{"formula": "monoclinic NaAgIn2S2Te2", "sg": "C2", "xc": "PBEsol", "hole effective mass (harmonic mean over directions) [m_0]": 0.243}
{"formula": "monoclinic In2Al4As3PSb2", "sg": "C2", "xc": "optB88-vdW", "hole effective mass (harmonic mean over directions) [m_0]": 0.134}
{"formula": "HfPtS2Se2", "sg": "C2/m", "xc": "TM", "remark": "doubtful: the gap is so narrow that the bands may be inverted", "hole effective mass (harmonic mean over directions) [m_0]": 0.430}
{"formula": "trigonal LiRuF6", "sg": "P312", "xc": "r²SCAN", "remark": "doubtful", "hole effective mass (harmonic mean over directions) [m_0]": 4.710}